Calculated properties

| Crystal | System | Functional | Remark | Result |
|---|---|---|---|---|
| Si3H8 adsorbed on Si-terminated CoSi2(111) precovered with 5.4 Co per nm² | 1.12 nm² cell | rev-vdW-DF2 | a pose with a barely broken bond is lower; an adsorbed state may be short-lived; it may split as it lands | net atoms-in-molecules (AIM) charge of the adsorbate -0.06 e; ΔΦ_ads 0.26 eV; maximum harmonic vibrational wavenumber of the adsorbate 2088 cm^-1 |
| CH3OH adsorbed on Mo(321) with a precoverage of 2.7 CH2CHCH2 nm⁻² | 1.11 nm² surface supercell | rev-vdW-DF2 | - | net atoms-in-molecules (AIM) charge of the adsorbate -0.06 e; ΔΦ_ads -0.41 eV; maximum harmonic vibrational wavenumber of the adsorbate 3064 cm^-1 |
| atomic I adsorbed on Ru/Si-terminated CsCl-type RuSi(110) precovered with 14.4 Si per nm² | 0.97 nm² surface supercell | rev-vdW-DF2 | the surface itself rearranges | net atoms-in-molecules (AIM) charge of the adsorbate -0.48 e; ΔΦ_ads 0.50 eV; maximum harmonic vibrational wavenumber of the adsorbate 135 cm^-1 |
| CH2CHCH adsorbed on the Al(CH3)-precovered (5.9 nm⁻²), Al/Ir-terminated IrAl(110) surface | 1.02 nm² surface supercell | rev-vdW-DF2 | - | net atoms-in-molecules (AIM) charge of the adsorbate -0.25 e; ΔΦ_ads -0.32 eV; maximum harmonic vibrational wavenumber of the adsorbate 3120 cm^-1 |
| Al(CH3)2 on the Al-terminated (110) surface of Al3Ta precovered with 8.6 Cl/nm² | 1.4 nm² surface supercell | rev-vdW-DF2 | the surface itself rearranges; the layer has a lower arrangement that the search missed; may include a further rebuilding of the surface | net atoms-in-molecules (AIM) charge of the adsorbate 0.85 e; ΔΦ_ads -0.30 eV; maximum harmonic vibrational wavenumber of the adsorbate 3033 cm^-1 |
| Ni(iPr-amd) adsorbed on Al-terminated Ni2Al3(10-11) | iPr-amd: N,N'-diisopropylacetamidinate | rev-vdW-DF2 | - | net atoms-in-molecules (AIM) charge of the adsorbate -2.56 e; ΔΦ_ads at an area of 1.93 nm² per adsorbate -0.63 eV; maximum harmonic vibrational wavenumber of the adsorbate 3110 cm^-1 |
| B2H6 on GaN(0001), top Ga atoms three-quarters NH2-terminated and one-quarter NH3-terminated | molecular adsorption, coverage 0.95 nm⁻² | r2SCAN+rVV10 | the slab has an unscreened polarization field | net QTAIM charge of the adsorbate -0.02 e; shift in the local vacuum level above the surface upon adsorption 0.07 eV |
| SiH3N(CH3)2 adsorbed on Co/Si-terminated CoSi(100) precovered with 3.4 CO per nm² | 1.17 nm² cell | rev-vdW-DF2 | an adsorbed state may be short-lived; it may split as it lands | net atoms-in-molecules (AIM) charge of the adsorbate -0.06 e; ΔΦ_ads -0.64 eV; maximum harmonic vibrational wavenumber of the adsorbate 3059 cm^-1 |
| Al-terminated θ-CuAl2(001) precovered with 2.2 dmap per nm², with AlI3 adsorbed | 1.83 nm² cell, dmap: 1-dimethylamino-2-propoxide | rev-vdW-DF2 | the surface itself rearranges | net atoms-in-molecules (AIM) charge of the adsorbate -1.21 e; ΔΦ_ads 1.07 eV; maximum harmonic vibrational wavenumber of the adsorbate 320 cm^-1 |
| Ni(cyclo[C(CHCH3)CHCHCHCH]) adsorbed on Al-terminated NiAl(100) | - | rev-vdW-DF2 | - | net atoms-in-molecules (AIM) charge of the adsorbate -2.97 e; ΔΦ_ads at an area of 1.0 nm² per adsorbate -0.43 eV; maximum harmonic vibrational wavenumber of the adsorbate 3111 cm^-1 |
| RhCl(CO)2* on Si-terminated RhSi(011) (MnP prototype, b < a < c) at a preadsorbed H coverage of 12.6 nm⁻² | 1.58 nm² surface supercell | rev-vdW-DF2 | the layer rearranges into a higher form than its reference, and a lower one may exist; it may split as it lands | net atoms-in-molecules (AIM) charge of the adsorbate -0.81 e; ΔΦ_ads -0.03 eV; maximum harmonic vibrational wavenumber of the adsorbate 2037 cm^-1 |
| cyclo[C(CH)CCHCHCH] adsorbed on Si-terminated PtSi(011) (axes b < a < c) precovered with 15.8 Si per nm² | 1.58 nm² surface supercell | rev-vdW-DF2 | the surface itself rearranges; the search may have missed a lower arrangement of the layer | net atoms-in-molecules (AIM) charge of the adsorbate -2.16 e; ΔΦ_ads -0.25 eV; maximum harmonic vibrational wavenumber of the adsorbate 3123 cm^-1 |
| InMe3 adsorbed on InP(100)-(2×2), ending in P dimers with one H each | molecular adsorption, coverage 0.72 nm⁻² | r2SCAN+rVV10 | at best metastable, as a reacted form is lower in r2SCAN+rVV10 | net QTAIM charge of the adsorbate -0.12 e; shift in the local vacuum level above the surface upon adsorption 0.25 eV |
| MoCl5 on fluorinated monoclinic HfO2(001) with F_br at 7.6 nm⁻² | molecular adsorption, coverage 0.95 nm⁻² | r2SCAN+rVV10 | one of several forms of this termination; the surface is metastable, as it has a lower form | net QTAIM charge of the adsorbate -0.12 e; shift in the local vacuum level above the surface upon adsorption 0.25 eV; absolute value of the Hirshfeld magnetic moment on the adsorbate 0.95 Bohr magnetons |
| SF6 on clean hexagonal La2O3(0001) | molecular adsorption, coverage 0.83 nm⁻² | r2SCAN+rVV10 | at best metastable, as a reacted form is lower in r2SCAN+rVV10 | net QTAIM charge of the adsorbate -0.04 e; shift in the local vacuum level above the surface upon adsorption -0.13 eV |
| SiH4 on the Si-terminated (10-12) surface of NbSi2 precovered with 16.3 F/nm² | 1.53 nm² surface supercell | rev-vdW-DF2 | the surface itself rearranges; it may split as it lands; the layer has a lower arrangement that the search missed; may include a further rebuilding of the surface | net atoms-in-molecules (AIM) charge of the adsorbate 0.03 e; ΔΦ_ads -0.03 eV; maximum harmonic vibrational wavenumber of the adsorbate 2193 cm^-1 |
| cyclo[CH(SiI)CHCHCHCH] adsorbed on Ni/Si-terminated NiSi(010) (axes b < a < c) | - | rev-vdW-DF2 | - | net atoms-in-molecules (AIM) charge of the adsorbate -1.18 e; ΔΦ_ads at an area of 1.16 nm² per adsorbate -0.36 eV; maximum harmonic vibrational wavenumber of the adsorbate 3093 cm^-1 |
| Co(tmeda)(CH3)Cl adsorbed on Co(0001) | tmeda: tetramethylethylenediamine | rev-vdW-DF2 | some starts fell apart, so it may be short-lived | net atoms-in-molecules (AIM) charge of the adsorbate -0.36 e; ΔΦ_ads at an area of 1.33 nm² per adsorbate -1.63 eV |
| Al(C2H5)3 adsorbed on Al-terminated Al3Ti(110) precovered with 17.1 Al per nm² | 1.4 nm² cell | rev-vdW-DF2 | - | net atoms-in-molecules (AIM) charge of the adsorbate -0.20 e; ΔΦ_ads 0.05 eV; maximum harmonic vibrational wavenumber of the adsorbate 2984 cm^-1 |
| TiI adsorbed on Al-terminated γ-TiAl(110) precovered with 17.5 Al per nm² | 1.37 nm² surface supercell | rev-vdW-DF2 | - | net atoms-in-molecules (AIM) charge of the adsorbate 0.39 e; ΔΦ_ads 0.33 eV; maximum harmonic vibrational wavenumber of the adsorbate 311 cm^-1 |
| MeOH adsorbed on fluorinated anatase TiO2(001), with 4.7 terminal F per nm² | coverage 0.78 per nm², intact | r2SCAN+rVV10 | the real surface's reconstruction is left out | net QTAIM charge of the adsorbate 0.12 e; shift in the local vacuum level above the surface upon adsorption -0.92 eV |
| Rh(chd) adsorbed on Rh(100) | chd: 1,3-cyclohexadiene | rev-vdW-DF2 | - | net atoms-in-molecules (AIM) charge of the adsorbate -0.03 e; ΔΦ_ads at an area of 1.16 nm² per adsorbate -0.96 eV; maximum harmonic vibrational wavenumber of the adsorbate 3039 cm^-1 |
| ZnF adsorbed on Pt(111) | - | rev-vdW-DF2 | - | net atoms-in-molecules (AIM) charge of the adsorbate 0.24 e; ΔΦ_ads at an area of 1.29 nm² per adsorbate 0.69 eV; maximum harmonic vibrational wavenumber of the adsorbate 630 cm^-1 |
| CH4 adsorbed on a bare TiC(100) slab | molecular adsorption, coverage 0.82 nm⁻² | r2SCAN+rVV10 | - | net QTAIM charge of the adsorbate -0.03 e; change in work function on adsorption (ΔΦ) -0.10 eV |